Computed values

Crystal; System; Theory; Remark; Result
reaction Ir(cod)(Cp)* → Ir(Cp)* + cod* on Ir(111) precovered with 5.6 CO per nm²; 1.61 nm² cell, cod: 1,5-cyclooctadiene; harmonic transition-state theory on optB88-vdW//rev-vdW-DF2; "the same calculation in rev-vdW-DF2 missed its lab check on clean surfaces' barriers; the barrier may be too high, as the path starts above the reactants' lowest state; DFT didn't follow the whole path; may be too fast, as any rise to the separated fragments isn't counted"; "log10 k_fwd (s⁻¹) at 200 °C -7.5; log10 k_fwd (s⁻¹) at 300 °C -3.9; log10 k_fwd (s⁻¹) at 400 °C -1.3; log10 of the reactive uptake coefficient at 300 °C, excluding site blocking by the layer -10.9"
dissociation of adsorbed CHC into adsorbed C2 and H on O-precovered Ru(10-15) (8.9 O atoms per nm²); surface cell area 1.35 nm²; harmonic transition-state theory on optB88-vdW//rev-vdW-DF2; "the same calculation in rev-vdW-DF2 missed its lab check on clean surfaces' barriers; the layer rearranges into a higher form than its reference, and a lower one may exist; the search may have missed a lower arrangement of the layer"; "log10 k_fwd (s⁻¹) at 200 °C 4.2; log10 k_fwd (s⁻¹) at 300 °C 5.8; log10 k_fwd (s⁻¹) at 400 °C 6.9; 300 °C reverse rate constant per site at unit coverages, log10(k/s⁻¹) 11.9"
the reaction CCCHCHO* + O* → CCCHCO* + OH* on Rh(100); -; harmonic transition-state theory on optB88-vdW//rev-vdW-DF2; the same calculation in rev-vdW-DF2 missed its lab check on barriers; "log10(kf/s⁻¹) at 200 °C, per site at unit coverages -2.1; log10(kf/s⁻¹) at 300 °C, per site at unit coverages 0.5; log10(kf/s⁻¹) at 400 °C, per site at unit coverages 2.3; 300 °C reverse rate constant per site at unit coverages, log10(k/s⁻¹) -0.3"
the reaction MoCp2Cl2* → MoCpCl2* + (Cp)* on Mo(110) precovered with 6.8 Cl per nm²; 1.75 nm² cell; harmonic transition-state theory on RPBE//rev-vdW-DF2; "an adsorbed state may be short-lived; the path may rise further; only an estimate, as no saddle converged; may be too fast, as any rise to the separated fragments isn't counted; the reactant is unbound in this method, so this means little"; "log10 k_fwd (s⁻¹) at 200 °C -6.2; log10 k_fwd (s⁻¹) at 300 °C -3.0; log10 k_fwd (s⁻¹) at 400 °C -0.7"
splitting of surface-bound Si3H8 into surface-bound SiH3SiH2SiH2 and H on the Ni/Si-terminated (111) face of NiSi already carrying 6.9 adsorbed chlorine atoms per square nanometer; surface cell area 1.16 nm²; harmonic transition-state theory on RPBE//rev-vdW-DF2; "an adsorbed state may be short-lived; the reactant is unbound in this method, so this means little"; "log10 k_fwd (s⁻¹) at 200 °C 9.2; log10 k_fwd (s⁻¹) at 300 °C 9.8; log10 k_fwd (s⁻¹) at 400 °C 10.3"